{"compound": "a-InGaZnO4 at a low density of 5.53 g/cm³", "system": "O atom (bonded to 2 Ga and 1 Zn; 3.37 Å from the defect) at an O vacancy (charge 0; the missing O was bonded to 1 In, 1 Ga and 1 Zn; nearest metals Ga at 1.5 Å, Zn at 1.7 Å, In at 2.1 Å, Ga at 2.8 Å and Ga at 3.3 Å)", "method": "LAK on r2SCAN geometries", "remark": "such values missed their lab check; a learned potential made the glass", "oxygen-17 quadrupolar coupling C_Q [MHz]": -4.37}
{"compound": "amorphous multicomponent oxide with In, Ga and Zn cations in a mole ratio of 1:1:2", "system": "O atom (bonded to 1 In, 1 Ga and 2 Zn; 3.93 Å from the defect) at interstitial H (charge +1; as a hydroxyl; nearest metals Zn at 2.5 Å, Zn at 2.6 Å, Zn at 2.6 Å, Zn at 2.9 Å and Zn at 3.0 Å)", "method": "DFT (r2SCAN)", "remark": "such values missed their lab check; a learned potential made the glass; includes a lasting rearrangement of the glass", "oxygen-17 quadrupolar coupling C_Q [MHz]": -2.53, "EFG asymmetry parameter η": 0.44}
{"compound": "amorphous multicomponent oxide with In, Ga and Zn cations in a mole ratio of 4:2:3", "system": "O atom (bonded to 1 In, 2 Ga and 1 Zn; 2.73 Å from the defect) at an O vacancy holding one H (charge -1; as H on metal; the missing O was bonded to 2 In and 1 Ga; nearest metals In at 1.9 Å, In at 2.1 Å, Ga at 2.9 Å, In at 3.1 Å and Ga at 3.2 Å)", "method": "LAK on r2SCAN geometries", "remark": "such values missed their lab check; a learned potential made the glass; it may ionize in a larger cell; metals trap two of the electrons, and in HSE06 such forms are almost never as stable as charge +1; includes a lasting rearrangement of the glass", "oxygen-17 quadrupolar coupling C_Q [MHz]": -3.01}
{"compound": "amorphous multicomponent oxide with In, Ga and Zn cations in a mole ratio of 1:3:2", "system": "O atom (bonded to 2 Ga and 1 Zn; 2.91 Å from the defect) at interstitial H (charge -1; as H on metal; nearest metals Ga at 1.6 Å, Zn at 2.0 Å, Ga at 2.6 Å, Ga at 2.9 Å and Ga at 3.0 Å)", "method": "DFT (r2SCAN)", "remark": "such values missed their lab check; a learned potential made the glass; usually not the lowest form at this charge", "oxygen-17 quadrupolar coupling C_Q [MHz]": 5.99, "EFG asymmetry parameter η": 0.31}
{"compound": "In-Zn-O in the amorphous phase (In:Zn at. ratio 1:5)", "system": "O atom (bonded to 4 Zn; 3.19 Å from the defect) at an O vacancy (charge +2; the missing O was bonded to 4 Zn; nearest metals Zn at 1.9 Å, Zn at 2.0 Å, Zn at 2.1 Å, Zn at 2.5 Å and Zn at 2.9 Å)", "method": "DFT (r2SCAN)", "remark": "such values missed their lab check; a learned potential made the glass", "oxygen-17 quadrupolar coupling C_Q [MHz]": -3.15, "EFG asymmetry parameter η": 0.62}